DFT results

crystal & space group & functional & result \\
\hline
tetragonal Ca$_{11}$(CN$_2$)$_2$N$_6$ & P4$_2$/mnm, tetragonal & r²SCAN shifted to the HSE06 gap & refractive index at long wavelengths 2.23; electronic permittivity 4.96; refractive index at 589 nm 2.45; birefringence at long wavelengths 0.168; birefringence at 589 nm 0.288; onset of direct absorption at 1 per μm 2.29 eV \\
monoclinic HfZrTiPd$_4$As$_4$ & Pm, monoclinic & r2SCAN meta-GGA & volume 17.7 Å³ per atom \\